Crystal  Case  Functional  Remark  Isotropic ⁶⁹Ga hyperfine coupling a [MHz]  Axial ⁶⁹Ga hyperfine coupling b (A∥ = a + 2b) [MHz]
monoclinic gallium oxide  point defect K_Ga, charge -1, spin 1/2, on the Ga site with 6 O at a mean 2.00 Å, about C1 symmetry, nucleus: Ga with 4 O at 1.81 to 1.91 Å, 1.91 Å from the atom with the most spin  HSE06 hybrid DFT  this charge is never the stable one; the isotropic part lacks core polarization  -70.2  1.57
hexagonal gallium nitride  point defect Ru_i, charge +1, spin 1/2, about Cs symmetry, nucleus: Ga with 4 N at 1.83 to 2.08 Å and 1 Ru at 2.28 Å, 2.28 Å from the atom with the most spin  DD-PBE0 on HSE06 geometries  this charge is never the stable one; the isotropic part lacks core polarization  -39.7  0.97
zinc-blende gallium arsenide  point defect Ta_i, charge +1, spin 1, about C3v symmetry, nucleus: Ga with 4 As at 2.44 to 2.48 Å, 4.75 Å from the atom with the most spin, mean of 3 alike  r2SCAN on HSE06 geometries  the isotropic part lacks core polarization; in a test radical the isotropic part was over 25% off the all-electron value  8.79  0.36